First-principles data

a-InGaZnO4 obtained at a quenching rate of 270 K ps⁻¹, Ga atom (neighbours O at 1.81, 1.84 and 1.94 Å; H at 1.54 Å; nearest metal In at 2.94 Å; 1.54 Å from the defect) at an O vacancy holding one H (charge -1; as H on metal; the missing O was bonded to 2 In and 1 Ga; nearest metals In at 1.8 Å, Ga at 2.1 Å, In at 2.4 Å, In at 3.5 Å and Ga at 3.5 Å); r²SCAN ΔSCF (remark: not checked against measurements; a learned potential made the glass; it may ionize in a larger cell; metals trap two of the electrons, and in HSE06 such forms are almost never as stable as charge +1; without the cell's charged background, about 0.2 eV higher per unit of positive charge); Ga 2p core-level binding energy shift relative to the Ga average in the defect-free film -0.34 eV